Relaxed structures from a DFT study of randomly placed interstitial B atoms in CuAl2 (I4/mcm); 2.9 per 100 lattice sites

They can include metastable forms, forms that only their symmetry keeps from distorting, and reference structures, such as a clean host or a free molecule. Many lattices were held, and may come from another functional. Learned potentials proposed many of the starting structures, and made any amorphous part.

A periodic cell (140 Al, 6 B and 70 Cu atoms), relaxed in PBEsol with the lattice free:
216
Lattice="-12.1042 -6.0713 4.8819 -5.9468 11.9774 -4.8255 -3.032 -9.0436 -12.1411" pbc="T T T"
Cu -9.063 3.011 -15.722
Al -8.137 -1.03 -14.614
Al -10.032 0.866 -14.552
Cu -9.082 -3.117 -13.384
Cu -12.069 -0.162 -13.33
Cu -9.112 2.992 -13.343
Al -3.909 -6.926 -12.16
Al -14.126 -5.141 -12.208
Al -5.041 -4.014 -12.179
Al -8.237 0.84 -12.17
Al -8.047 -5.126 -12.127
Al -17.133 -4.075 -12.088
Al -11.097 -4.076 -12.124
Al -19.017 -2.164 -12.094
Al -13.031 -2.172 -12.097
Al -7.306 -2.134 -12.121
B -5.224 -1.85 -12.087
Al -16.038 -1.071 -12.093
Al -10.066 -1.115 -12.126
Al -11.119 1.915 -12.11
Al -7.153 4.118 -12.093
Al -14.112 0.825 -12.048
Cu -9.069 -9.114 -10.955
Cu -12.102 -6.159 -10.933
Cu -5.944 -6.092 -10.887
Cu -9.089 -3.167 -10.874
Cu -15.1 -3.095 -10.878
Cu -6.125 -0.244 -10.896
Cu -12.054 -0.11 -10.903
Cu -9.098 2.927 -10.911
Cu -18.123 -6.095 -10.829
Al -14.526 -6.627 -9.914
Al -12.991 -4.003 -9.808
Al -10.073 -11.163 -9.706
Al -7.293 -10.309 -9.705
Al -13.028 -10.211 -9.729
Al -5.496 -8.499 -9.71
B -13.03 -8.075 -9.73
Al -10.914 -8.13 -9.717
Al -8.086 -7.053 -9.698
B -4.065 -6.98 -9.733
Al -10.017 -5.174 -9.689
Al -3.999 -4.848 -9.727
Al -11.078 -2.14 -9.672
Al -5.076 -2.139 -9.7
Al -19.979 -1.038 -9.686
Al -14.092 -1.008 -9.682
Al -16.019 0.893 -9.654
Al -10.026 0.871 -9.69
Al -7.252 1.674 -9.707
Al -12.975 1.97 -9.679
Al -11.077 3.881 -9.663
Al -17.162 -8.163 -9.641
Al -6.987 -4.069 -9.631
Al -19.117 -4.038 -9.645
Al -17.137 -2.1 -9.643
Al -8.156 -1.096 -9.618
Al -8.066 4.989 -9.628
Al -16.343 -4.852 -9.439
Cu -12.104 -6.163 -8.552
Cu -12.092 -12.106 -8.49
Cu -9.101 -9.117 -8.459
Cu -14.963 -8.959 -8.543
Cu -5.975 -6.146 -8.495
Cu -12.01 -0.071 -8.475
Cu -6.004 -0.122 -8.483
Cu -9.037 2.919 -8.469
Cu -15.015 2.95 -8.453
Cu -5.948 5.925 -8.468
Cu -18.262 -6.238 -8.42
Cu -9.038 -3.128 -8.437
Cu -15.033 -2.972 -8.447
Cu -18.063 -0.071 -8.406
Al -14.128 -11.075 -7.313
Al -12.966 -8.145 -7.279
Al -10.006 -7.025 -7.26
Al -13.676 -4.76 -7.299
Al -11.038 -4.048 -7.253
Al -12.959 -2.054 -7.274
Al -3.951 -1.005 -7.271
Al -15.951 -0.912 -7.309
Al -14.015 0.925 -7.281
Al -5.026 1.951 -7.26
Al -8.014 6.888 -7.253
Al -11.123 -10.07 -7.217
Al -7.055 -8.118 -7.246
Al -3.949 -6.93 -7.247
Al -15.602 -6.724 -7.241
Al -8.061 -5.142 -7.24
Al -2.013 -5.023 -7.213
B -15.768 -4.585 -7.202
Al -5.031 -4.016 -7.24
Al -6.981 -2.153 -7.24
Al -9.981 -1.048 -7.242
Al -8.072 0.849 -7.222
Al -17.065 1.969 -7.238
Al -11.065 1.969 -7.246
Al -12.966 3.881 -7.235
Al -6.966 3.884 -7.214
Al -9.962 4.981 -7.246
Al -6.893 9.915 -7.227
Al -17.774 -4.044 -7.105
Cu -15.082 -9.009 -6.104
Cu -12.065 -6.1 -6.064
Cu -6.017 -6.07 -6.063
Cu -5.986 -0.065 -6.07
Cu -9.001 2.932 -6.054
Cu -5.957 5.953 -6.073
Cu -12.116 -12.064 -6.048
Cu -9.081 -9.064 -6.038
Cu -9.038 -3.064 -6.004
Cu -2.976 -3.022 -6.04
Cu -15.203 -2.929 -6.012
Cu -17.964 -0.154 -5.96
Cu -11.993 -0.066 -6.02
Cu -15.01 2.918 -6.023
Cu -12.023 5.938 -6.034
Cu -8.974 8.947 -6.038
Al -16.094 -5.12 -4.899
B -16.038 -1.133 -4.938
Al -8.018 -1.007 -4.852
Al -3.914 0.931 -4.853
Al -6.907 2.027 -4.9
Al -5 3.934 -4.862
Al -8.032 5.012 -4.863
Al -13.054 -10.024 -4.815
Al -11.132 -8.124 -4.829
Al -14.137 -7.005 -4.758
Al -8.092 -7.001 -4.838
Al -10.025 -5.121 -4.842
Al -3.979 -5.07 -4.832
Al -13.032 -4.022 -4.794
Al -6.99 -4.013 -4.84
Al -11.101 -2.168 -4.803
Al -5.034 -2.103 -4.842
Al -13.903 -1.038 -4.82
Al -2.018 -0.984 -4.822
Al -9.951 0.918 -4.841
Al -15.994 1.01 -4.782
Al -18.97 1.939 -4.769
Al -12.956 1.963 -4.797
Al -17.059 3.868 -4.774
Al -11.052 3.886 -4.833
Al -14.067 4.963 -4.811
Al -9.978 6.881 -4.843
Al -6.926 8.014 -4.848
Al -17.606 -2.501 -4.67
Cu -5.93 -0.033 -3.663
Cu -5.994 5.963 -3.666
Cu -15.097 -9.072 -3.614
Cu -12.089 -6.093 -3.615
Cu -6.055 -6.042 -3.63
Cu -15.14 -3.076 -3.636
Cu -9.061 -3.02 -3.601
Cu -2.987 -3.039 -3.621
Cu -11.941 -0.128 -3.565
Cu -15.006 2.907 -3.566
Cu -8.989 2.984 -3.642
Cu -2.967 2.988 -3.632
Cu -12.023 5.906 -3.604
Cu -9.015 8.901 -3.634
Al -3.941 5.025 -2.471
Al -13.05 -8.131 -2.378
Al -10.034 -7.033 -2.38
Al -14.157 -5.156 -2.384
Al -8.121 -5.105 -2.418
Al -11.091 -4.214 -2.401
Al -5.079 -3.998 -2.428
Al -13.196 -2.111 -2.368
B -11.059 -2.075 -2.354
Al -6.948 -2.07 -2.445
Al -15.99 -1.013 -2.404
Al -3.896 -0.967 -2.442
Al -9.559 -0.64 -2.424
Al -2.011 0.963 -2.398
Al -7.761 1.159 -2.446
Al -17.08 1.942 -2.351
Al -11.037 1.992 -2.416
Al -4.981 2.049 -2.427
Al -12.985 3.863 -2.384
Al -6.954 3.928 -2.436
Al -9.97 4.995 -2.415
Al -14.075 6.877 -2.402
Al -8.054 6.889 -2.446
Al -11.078 7.934 -2.401
Al -14.048 0.852 -2.331
Al -15.985 4.959 -2.334
Cu -15.098 -3.108 -1.19
Cu -9.112 -3.02 -1.239
Cu -11.943 -0.124 -1.183
Cu -5.92 -0.022 -1.232
Cu -9.008 2.956 -1.203
Cu -2.953 3.028 -1.19
Cu -12.045 5.929 -1.169
Cu -12.095 -6.091 -1.15
Cu -15.044 2.915 -1.131
Al -5.108 -2.126 -0.07
Al -7.989 -1.049 -0.057
Al -7.037 -4.017 -0.006
Al -11.153 -2.171 0.035
Al -2.069 -0.994 -0.019
Al -9.92 0.86 0.017
Al -3.964 0.961 -0.003
Al -13.047 1.951 -0.012
Al -6.916 2.025 0.022
Al -10.041 -5.129 0.055
Al -13.061 -4.064 0.086
Al -14.083 -1.043 0.05
Al -16.007 0.866 0.066
Al -17.116 3.881 0.08
Cu -9.061 -3.066 1.181
Cu -12.011 -0.012 1.232
Cu -12.082 -6.094 1.286
Al -11.119 -4.027 2.459
Al -13.019 -2.06 2.455
Cu -12.095 -6.059 3.71

A periodic cell (140 Al, 6 B and 70 Cu atoms), relaxed in PBEsol with the lattice free:
216
Lattice="-3.0001 -3.0217 -12.2169 -3.0125 -15.0186 2.4246 -15.0135 2.9985 2.4522" pbc="T T T"
Cu -6.024 -6.083 -11.005
Cu -3.035 -3.052 -10.953
Cu -9.056 -3.015 -11.005
B -6.938 -14.001 -9.876
Al -8.46 -12.592 -9.813
Al -10.253 -10.769 -9.797
Al -7.004 -9.956 -9.817
Al -5.06 -8.093 -9.779
Al -11.058 -7.99 -9.839
Al -8.087 -6.994 -9.82
Al -10.038 -5.048 -9.8
Al -7.271 -4.25 -9.769
Al -13.056 -4.008 -9.846
Al -5.474 -2.429 -9.846
Al -11.116 -2.141 -9.823
Al -14.113 -1.056 -9.812
Al -6.992 -16.135 -9.658
Al -4.012 -5.099 -9.747
Cu -9.073 -14.974 -8.593
Cu -6.014 -12.016 -8.609
Cu -9.025 -8.945 -8.574
Cu -18.032 -6.05 -8.554
Cu -12.048 -5.991 -8.578
Cu -15.089 -3.062 -8.571
Cu -12.148 -11.945 -8.533
Cu -15.001 -9.055 -8.539
Cu -6.054 -6.065 -8.538
Cu -9.107 -2.955 -8.538
Cu -3.097 -2.945 -8.545
Al -6.937 -13.969 -7.48
Al -9.98 -12.883 -7.466
Al -14.548 -11.426 -7.464
Al -11.064 -15.988 -7.411
Al -19.832 -11.049 -7.368
Al -8.018 -10.991 -7.356
Al -17.084 -9.98 -7.368
Al -19.006 -14.113 -7.347
Al -12.978 -14.06 -7.278
Al -16.234 -13.358 -7.29
Al -5.051 -9.989 -7.348
Al -10.873 -9.943 -7.268
Al -18.987 -8.073 -7.346
Al -6.971 -8.08 -7.342
Al -12.985 -7.902 -7.348
Al -15.981 -7.004 -7.328
Al -3.982 -6.983 -7.339
Al -9.991 -6.949 -7.331
Al -14.117 -5.056 -7.32
Al -8.107 -5.048 -7.287
Al -11.093 -4.075 -7.334
Al -17.108 -4 -7.33
Al -5.064 -4.029 -7.3
Al -13.241 -2.096 -7.301
Al -6.924 -2.062 -7.327
B -11.117 -1.917 -7.349
Al -16.051 -1.02 -7.299
Al -9.418 -0.675 -7.306
B -13 -10.048 -7.174
B -6.932 -16.09 -7.121
Cu -8.84 -15.108 -6.201
Cu -15.04 -15.24 -6.091
Cu -18.02 -12.068 -6.1
Cu -5.986 -12.064 -6.15
Cu -12.1 -11.898 -6.139
Cu -14.922 -9.07 -6.142
Cu -8.97 -8.973 -6.071
Cu -18.029 -6.044 -6.11
Cu -12.058 -5.986 -6.095
Cu -6.045 -6.036 -6.099
Cu -15.102 -3.05 -6.066
Cu -3.024 -3.021 -6.095
Cu -9.033 -2.942 -6.137
Cu -12.024 -0.134 -6.109
Al -10.487 -13.697 -4.952
Al -3.937 -11.095 -4.954
B -12.58 -13.586 -4.926
Al -7.915 -12.993 -4.882
Al -14.555 -12.927 -4.923
Al -16.137 -10.884 -4.877
Al -18.951 -9.989 -4.879
Al -6.935 -10.03 -4.903
Al -17.038 -8.055 -4.904
Al -5.019 -8.079 -4.904
Al -14.061 -6.967 -4.862
Al -8.121 -6.889 -4.931
Al -16.006 -5.08 -4.867
Al -4.003 -5.067 -4.872
Al -10.039 -4.989 -4.926
Al -6.979 -3.965 -4.91
Al -11.096 -2.097 -4.885
Al -5.05 -2.07 -4.859
Al -17.103 -2.038 -4.863
Al -6.877 -15.953 -4.797
Al -17.127 -14.174 -4.794
Al -4.963 -14.054 -4.838
Al -19.844 -13.061 -4.848
Al -9.862 -10.976 -4.84
Al -12.899 -9.869 -4.809
Al -10.996 -7.984 -4.829
Al -13.041 -3.983 -4.813
Al -14.085 -1.018 -4.829
Al -8.011 -0.933 -4.828
Al -15.959 0.919 -4.807
Cu -8.937 -15.045 -3.672
Cu -5.955 -12.059 -3.659
Cu -11.953 -11.956 -3.689
Cu -2.946 -9.052 -3.674
Cu -15.004 -9.004 -3.676
Cu -6.076 -6.098 -3.664
Cu -18.032 -6.023 -3.66
Cu -9.039 -2.981 -3.708
Cu -3.021 -3.027 -3.655
Cu -11.977 -0.028 -3.696
Cu -17.987 -12.044 -3.619
Cu -8.885 -8.919 -3.606
Cu -12.038 -5.983 -3.635
Cu -15.069 -3.037 -3.622
Al -12.957 -14.018 -2.549
Al -14.042 -11.067 -2.474
Al -15.966 -6.996 -2.463
B -8.013 -6.995 -2.536
Al -3.936 -7.009 -2.458
Al -8.052 -4.862 -2.481
Al -5.081 -4.006 -2.467
Al -9.963 -0.959 -2.457
Al -5.027 -16.008 -2.436
Al -6.927 -14.063 -2.408
Al -15.953 -13.02 -2.424
Al -9.898 -12.954 -2.373
Al -3.918 -13.041 -2.425
Al -7.987 -11.078 -2.415
Al -4.751 -10.261 -2.445
Al -17.039 -9.989 -2.394
Al -11.008 -9.942 -2.437
Al -6.547 -8.465 -2.427
Al -12.972 -8.041 -2.43
Al -10.145 -6.961 -2.4
Al -14.078 -5.058 -2.407
Al -2.072 -5.06 -2.442
Al -17.091 -3.984 -2.411
Al -11.077 -3.949 -2.441
Al -13 -2.059 -2.44
Al -0.981 -2.056 -2.422
Al -6.964 -2.038 -2.444
Al -16.002 -0.985 -2.424
Al -3.929 -0.953 -2.435
Al -14.044 0.91 -2.436
Cu -6.072 -6.085 -1.281
Cu -12.013 -0.021 -1.257
Cu -8.979 -15.026 -1.223
Cu -17.965 -12.057 -1.191
Cu -5.957 -12.052 -1.182
Cu -11.986 -12.017 -1.247
Cu -2.955 -9.052 -1.208
Cu -14.975 -9.039 -1.24
Cu -8.955 -8.975 -1.218
Cu -12.037 -5.979 -1.183
Cu -15.042 -3.021 -1.201
Cu -9.043 -2.988 -1.245
Cu -3.046 -3.027 -1.225
Cu -5.986 0.003 -1.22
Al -8.12 -6.901 -0.069
Al -11.049 -14.073 -0.016
Al -5.014 -14.066 -0.003
Al -14.02 -13.012 -0.033
Al -8.019 -12.957 -0.003
Al -15.926 -11.103 -0.008
Al -3.867 -11.14 0.01
Al -9.954 -11.039 -0.008
Al -12.929 -9.994 -0.033
Al -6.979 -9.985 0.006
Al -16.995 -8.105 -0.007
Al -11.066 -8.028 0.012
Al -5.027 -8.046 -0.023
Al -14.059 -6.977 -0.008
Al -2.057 -7.003 -0.004
Al -15.967 -5.06 0.022
Al -3.986 -5.088 -0.039
Al -10.016 -5.007 0.033
Al -13.005 -3.964 0.03
Al -7 -3.955 -0.042
Al -0.987 -3.976 -0.005
Al -11.082 -2.051 -0.042
Al -5.085 -2.069 -0.043
Al -14.078 -0.975 -0.022
Al -8.06 -0.968 -0.042
Al -2.074 -1.012 -0.007
Al -9.993 0.937 -0.011
Cu -6.038 -5.969 1.148
Cu -17.995 -12.073 1.229
Cu -11.996 -12.045 1.209
Cu -14.96 -9.056 1.186
Cu -3.054 -9.088 1.221
Cu -9.062 -8.966 1.213
Cu -15.048 -3.001 1.227
Cu -9.046 -2.981 1.186
Cu -12.063 -0.028 1.18
Cu -5.917 -11.957 1.252
Cu -12.034 -6.006 1.253
Al -6.989 -14.042 2.397
Al -15.983 -13.002 2.43
Al -9.965 -12.98 2.42
Al -14.039 -11.11 2.384
Al -8.12 -11.007 2.419
Al -16.991 -10.049 2.381
Al -11.069 -10.017 2.408
Al -12.983 -8.064 2.38
Al -15.921 -6.998 2.397
Al -9.983 -6.887 2.446
Al -11.072 -3.957 2.427
Al -13.011 -2.061 2.43
Al -14.087 0.944 2.433
Al -14.059 -5.038 2.451
Cu -14.995 -9.063 3.622
Cu -11.995 -12.08 3.668
Cu -18.036 -12.017 3.683

A periodic cell (140 Al, 6 B and 70 Cu atoms), relaxed in PBEsol with the lattice free:
216
Lattice="12.0883 -6.0327 -0.0247 -3.0202 -8.9957 12.158 -2.9772 -9.0091 -12.1575" pbc="T T T"
Cu 9.07 -15.012 -10.972
Al 6.68 -14.566 -9.76
B 8.118 -13.062 -9.779
Al 4.197 -12.981 -9.765
B 2.079 -13.026 -9.748
Al 2.089 -10.888 -9.713
Al -0.911 -9.945 -9.736
Cu 9.041 -14.984 -8.584
Cu 2.888 -14.914 -8.554
Cu 6.121 -12.076 -8.516
Cu 0.056 -12.03 -8.531
Cu 3.08 -9.013 -8.492
Al 7.006 -16.004 -7.298
Al 5.077 -14.061 -7.28
Al -0.956 -14.041 -7.285
Al 2.119 -12.886 -7.292
Al 8.173 -12.948 -7.332
Al -2.039 -11.027 -7.333
Al 0.994 -9.956 -7.273
Al 7.033 -10.017 -7.271
Al -0.93 -8.057 -7.293
Al 4.063 -11.041 -7.241
Cu 5.937 -18.157 -6.195
Cu 9.071 -15.013 -6.158
Cu 3.035 -14.991 -6.095
Cu 0.02 -12.027 -6.093
Cu 6.104 -12.04 -6.082
Cu 3.043 -9.005 -6.068
Cu 0.044 -6.012 -6.07
Al 8.075 -17.051 -4.98
Al 7.102 -20.073 -4.855
Al 2.068 -17.017 -4.866
Al 5.137 -15.961 -4.903
Al 1.051 -14.05 -4.872
Al 7.05 -14.068 -4.898
Al 4.033 -12.953 -4.863
Al -2.066 -12.879 -4.883
Al 2.068 -11.07 -4.87
Al -0.955 -9.965 -4.93
Al 5.088 -9.994 -4.851
Al 0.972 -8.073 -4.875
Al -2.026 -6.952 -4.888
Al 3.988 -6.97 -4.863
Al -0.938 -3.948 -4.861
Al -0.873 -15.98 -4.847
Al 8.135 -11.084 -4.848
Al 6.997 -8.09 -4.825
Cu 6.089 -18.003 -3.718
Cu 3.125 -14.998 -3.651
Cu 9.085 -15.016 -3.72
Cu 6.082 -12.024 -3.65
Cu 3.02 -9.025 -3.659
Cu 9.088 -9.015 -3.658
Cu 0.025 -5.998 -3.669
Cu -2.851 -14.914 -3.598
Cu -0.012 -12.075 -3.65
Al 7.05 -15.969 -2.484
B -1.966 -12.989 -2.461
Al 8.125 -12.991 -2.46
Al 10.055 -11.081 -2.483
Al -1.989 -10.855 -2.474
Al 0.955 -9.994 -2.466
Al 7.012 -9.959 -2.464
Al -0.941 -8.044 -2.483
Al 11.15 -8.05 -2.461
Al 2.091 -6.953 -2.478
Al 0.978 -3.933 -2.453
Al 5.154 -20.065 -2.442
Al 2.147 -19.019 -2.427
Al -1.982 -17.077 -2.398
Al 4.076 -17.066 -2.442
Al 1.318 -16.234 -2.404
Al -4.982 -15.902 -2.42
Al -0.495 -14.46 -2.403
Al 5.147 -14.053 -2.43
Al 2.116 -12.98 -2.429
Al -4.107 -12.943 -2.436
Al 4.017 -11.067 -2.445
Al 5.081 -8.071 -2.444
Al 8.127 -6.949 -2.445
Al 4.004 -5.04 -2.438
Cu 9.077 -15.045 -1.255
Cu -0.039 -12.091 -1.26
Cu 3.001 -9.037 -1.257
Cu 9.08 -9.025 -1.257
Cu 0.041 -6.005 -1.279
Cu 3.134 -21.053 -1.223
Cu 0.083 -18.046 -1.205
Cu 6.092 -17.981 -1.235
Cu 3.133 -15.017 -1.199
Cu -2.868 -14.931 -1.232
Cu 6.068 -12.01 -1.206
Cu 6.038 -5.993 -1.231
Cu 3.052 -2.996 -1.207
Al 8.176 -11.124 -0.179
Al 7.109 -20.027 -0.06
Al 0.93 -8.1 -0.115
Al 6.957 -8.071 -0.117
Al -1.988 -7.019 -0.1
Al 3.93 -6.977 -0.095
Al 10.031 -7.025 -0.064
Al 2.039 -5.028 -0.063
Al -0.899 -3.906 -0.098
Al 5.214 -21.943 -0.031
Al 1.112 -20.052 -0.038
Al 4.062 -18.997 -0.028
Al -1.986 -18.944 -0.012
Al -3.901 -17.034 -0.024
Al 8.104 -17.04 0.034
Al -0.888 -15.992 0.036
Al 5.143 -15.965 0.013
Al 1.05 -14.07 0.012
Al 7.039 -14.058 -0.032
Al 4.061 -12.96 0.01
Al -2.072 -12.896 0.012
Al 2.048 -11.113 -0.047
Al -0.98 -9.994 -0.003
Al 5.051 -9.976 -0.028
Al 8.083 -5.094 -0.042
Al 5.143 -3.876 -0.041
Al 1.012 -2.007 -0.008
Al 2.157 -17.093 0.063
Cu 0.003 -6.021 1.126
Cu 3.178 -21.11 1.22
Cu 0.093 -18.02 1.214
Cu 6.078 -18.026 1.212
Cu -2.955 -14.975 1.194
Cu 3.073 -15.009 1.223
Cu 9.066 -15.01 1.198
Cu 0.006 -12.046 1.184
Cu 2.965 -9.07 1.151
Cu 8.975 -9.133 1.167
Cu 5.879 -5.908 1.189
Cu 3.096 -3.036 1.225
Cu 6.194 -11.923 1.276
B 8.18 -11.074 2.047
Al 10.293 -10.987 2.303
Al -0.958 -8.086 2.342
Al 11.147 -8.106 2.349
Al 4.875 -7.962 2.348
Al 7.696 -7.198 2.343
Al 5.095 -19.917 2.437
Al 2.126 -19.006 2.442
Al 3.997 -17.08 2.397
Al -1.985 -17.029 2.432
Al -4.848 -15.972 2.407
Al 0.988 -15.959 2.43
Al 7.03 -16.032 2.438
Al -0.94 -14.063 2.435
Al 5.094 -14.088 2.409
Al 2.068 -12.97 2.435
Al 3.957 -11.06 2.366
Al -2.042 -11.046 2.429
Al 0.939 -10.031 2.384
Al 1.768 -7.264 2.382
Al 3.499 -5.391 2.402
Al 0.973 -3.953 2.389
Al 8.033 -13.187 2.515
Al -3.951 -12.945 2.458
Al 6.665 -9.784 2.775
Cu 3.003 -15.03 3.648
Cu -0.01 -12.025 3.637
Cu 2.95 -9.049 3.632
Cu 9.092 -8.957 3.551
Cu 0.01 -5.995 3.627
Cu 6.076 -18.062 3.664
Cu -2.981 -14.991 3.66
Cu 5.883 -12.072 3.673
Cu -3.002 -9.046 3.683
Al 8.488 -11.243 4.465
Al 7.072 -20.063 4.911
Al 2.071 -17.086 4.885
Al 8.104 -17.119 4.882
Al 4.868 -16.213 4.867
Al -0.949 -15.975 4.875
Al 6.553 -14.285 4.915
Al 0.964 -14.056 4.869
B 8.387 -13.319 4.865
Al -2.037 -12.968 4.877
Al 3.904 -12.978 4.913
Al 1.997 -11.065 4.866
Al 4.785 -10.066 4.881
Al -0.938 -10.007 4.875
Al 0.998 -8.065 4.922
Al 6.936 -7.897 4.86
Al -1.611 -7.225 4.917
Al 3.918 -6.973 4.883
Al -0.96 -3.95 4.864
B 6.9 -10.035 5.2
Cu 6.053 -18.045 6.102
Cu 3.004 -15.024 6.094
Cu 9.056 -15.029 6.063
Cu -0.004 -12.008 6.094
Cu 6.058 -11.918 6.067
Cu 2.991 -9.012 6.116
Cu 0.07 -5.971 6.135
Al 8.15 -12.961 7.222
Al 7.018 -15.984 7.303
Al -0.946 -14.043 7.3
Al 5.063 -14.043 7.313
Al 2.035 -12.987 7.296
Al -2.042 -11.024 7.31
Al 0.973 -9.978 7.336
Al 3.953 -11.106 7.38
Al 6.96 -9.94 7.417
Al -0.884 -8.035 7.427
Cu 3.03 -15.023 8.513
Cu 0.008 -12.001 8.527
Cu 6.096 -12.043 8.495
Cu -2.995 -8.956 8.513
Cu 3.037 -9.038 8.533
Al 7.049 -14.065 9.702
Al 4.032 -12.967 9.715
Al 2.083 -11.07 9.726
Al -0.954 -9.946 9.736
Cu -2.992 -8.95 10.942
